Calculations on MgMn2S3 in P63/mcm with r2SCAN meta-GGA yield a largest atomic moment of 4.30 μB, a magnetisation of 0.00 T and a lead of parallel spins over the best other order of -150 meV per magnetic atom.

Calculations on FeO₂ in C2, #5 with r2SCAN+U yield a net magnetic moment of 0.0 μB per atom.

Calculations on Pt₄Sn₆Sb₃Te₃ in R3, #146 with r2SCAN meta-GGA yield a net magnetic moment of 0.0 μB per atom.

With DFT (PBE), we obtain for Cs₅Ag₂F₈ in Immm, #71 a largest atomic moment of 0.52 μB, a magnetisation of 0.03 T and a lead of parallel spins over the best other order of 0.0 meV per magnetic atom.

With r2SCAN meta-GGA, we obtain for CsMo3S3 in P63/m a net magnetic moment of 0.0 μB per atom.

With r2SCAN+rVV10, we obtain for RbCr₂SbSe₂ in P-6m2, #187 a density of 5.46 g/cm³, an energy above competing phases of 38 meV/atom and a cohesive energy of 3.50 eV/atom.

Calculations on CoCrAsO₆ in P4₂nm, #102 with DFT (PBE) yield a volume of 9 Å³ per atom.

Calculations on Li3Sc3Nb2C4 in P-3m1 with a learned potential, which relaxed it where DFT didn't yield a volume, as a learned potential alone relaxes it of 15.34 Å³ per atom, a formation energy, as a learned potential alone relaxes it of -0.514 eV per atom and an energy above rivals, as a learned potential alone relaxes it of 39 meV per atom.

Calculations on RbMn₂AsPo in I4mm, #107 with r2SCAN meta-GGA yield a volume of 29 Å³ per atom.

With r2SCAN+rVV10, we obtain for PbTaO₄ in I-42d, #122 a density of 8.93 g/cm³, an energy above competing phases of 338 meV/atom and a cohesive energy of 5.83 eV/atom.

Calculations on Zr₄W₃ in P6/mmm, #191 with DFT (PBE) yield a density of 10.94 g/cm³, an energy above competing phases of 94 meV/atom, a cohesive energy of 7.14 eV/atom and a states at Fermi level of 0.96 per eV per atom.

Calculations on 2H-AuAlO2 in P63/mmc with r2SCAN meta-GGA yield a density of 9.55 g/cm³, an energy above competing phases of 14 meV/atom and a cohesive energy of 5.26 eV/atom.